Simulation summary

We ran DFT (r2SCAN) on CuZn2AlTe4 in I-4 (temperature: 300) and found that its r2SCAN-BTE phonon thermal conductivity at 300 K, maximised over all directions is 11.92 W/(m K), its isotope-pure κph at T = 300 K, averaged over directions (BTE, r2SCAN) is 11.89 W/(m K), its r2SCAN BTE 4ph share of heat-carrying phonon scattering at T = 300 K is 15.3 %, its Λ50 at 300 K (phonon BTE, r2SCAN) is 222.1 nm, its lattice thermal conductivity along the a axis at 300 K from the Boltzmann transport equation with r2SCAN is 11.92 W/(m K) and its b-axis κl at T = 300 K obtained by solving the BTE with the r²SCAN functional is 11.92 W/(m K).